According to HSE06, a thin film exposing the (110) face of Pd8Cu (approx. thickness: 12 Å, orientation: {100} (parent cubic basis)) has a calculated band gap of 0.00 eV. According to r2SCAN, an As dopant on a Te site (site 2 of 2) in monoclinic Ge2SeTe [Cm] (with 25% arsenic) (remark: doubtful: the cells may differ in a second way, such as a distortion that only some of them made, so their differences needn't come from the stated change) has a lattice constant a of 6.896 Å, a lattice constant b of 3.958 Å, a lattice constant c of 14.66 Å, a mean distance from the doped site to its 6 nearest neighbours of 2.807 Å and a change in volume per atom of -4.326 %.